- CuAgCoBr4 (space group I-4): SOGGA (remark: without LO-TO splitting) highest zone-center phonon frequency 244 cm-1
- CdPbSe<sub>2</sub> (space group R-3m), -1% axial strain in the [0001] direction: GGA-PBEsol (remark: without LO-TO splitting) highest zone-center phonon frequency 153 cm-1